Calculated properties

tetragonal scheelite BiVO4 (I41/a), Mo on V's site, in the growth that favours it most; r2SCAN with HSE06 band edges (remark: further charges may be stable); charge-state +1 formation energy (EF at the VB maximum): -2.39 eV
Bi3ScO6 (R-3), Sn replacing Bi, at the allowed chemical potentials that minimize its formation energy; r2SCAN with HSE06 band edges; charge-state +1 formation energy (EF at the VB maximum): -0.80 eV
La6WO12 (R-3), Co replacing W, at the allowed chemical potentials that minimize its formation energy; r2SCAN with HSE06 band edges; charge-state -4 formation energy (EF at the VB maximum): 11.94 eV
Ba2(BO3)Br (P-3m1), Pr replacing Ba, 2d position, fractional coordinates 1/3, 2/3, 0.07, growth conditions that best promote this defect; r2SCAN with HSE06 band edges (remark: further charges may be stable); charge-state +1 formation energy (EF at the VB maximum): -2.73 eV; charge-state 0 formation energy (EF at the VB maximum): 1.43 eV
Bi2TeO6 (P21/c), Te-site vacancy, in equilibrium with the host's decomposition products; r2SCAN with HSE06 band edges; charge-state +4 formation energy (EF at the VB maximum): 0.30 eV; charge-state +3 formation energy (EF at the VB maximum): 0.32 eV
orthorhombic calcium titanium oxide, O self-interstitial, at the allowed chemical potentials that minimize its formation energy; r2SCAN with HSE06 band edges (remark: By its imaginary polar vibration the perfect crystal would distort at 0 K, and these numbers are for the undistorted form); charge-state +2 formation energy (EF at the VB maximum): 0.79 eV
WO2Cl2 (tungsten dioxydichloride) (Pmc21), F replacing O, Wyckoff position 2a at (0, 0.49, 0.48), chemical potentials set by the host's decomposition phases; r2SCAN+rVV10 with HSE06 band edges (remark: further charges may be stable; Its formation energy is below zero at every Fermi level, so either the crystal takes up this defect in bulk, or a competing phase that would limit it isn't listed); charge-state 0 formation energy (EF at the VB maximum): -0.25 eV
CaAs2O6 (P-31m), interstitial O, in the growth that favours it most; r2SCAN with HSE06 band edges (remark: further charges may be stable); charge-state +3 formation energy (EF at the VB maximum): -0.40 eV; charge-state +2 formation energy (EF at the VB maximum): 0.56 eV
akimotoite (magnesium metasilicate), Si-on-Mg antisite, at the allowed chemical potentials that minimize its formation energy; r2SCAN with HSE06 band edges; charge-state +1 formation energy (EF at the VB maximum): -0.66 eV
Bi4V2O11 (P-1), Bi self-interstitial, at the allowed chemical potentials that minimize its formation energy; r2SCAN with HSE06 band edges (remark: further charges may be stable); charge-state +2 formation energy (EF at the VB maximum): -0.80 eV
K3P6N11 (P4132), interstitial Cu, in equilibrium with the host's decomposition products; r2SCAN with HSE06 band edges; charge-state -1 formation energy (EF at the VB maximum): 6.88 eV
ordered Mg0.25Zn0.75S (P-43m), Zn-on-S antisite, at the allowed chemical potentials that minimize its formation energy; r2SCAN with HSE06 band edges (remark: further charges may be stable); charge-state +4 formation energy (EF at the VB maximum): -1.03 eV; charge-state +3 formation energy (EF at the VB maximum): -0.85 eV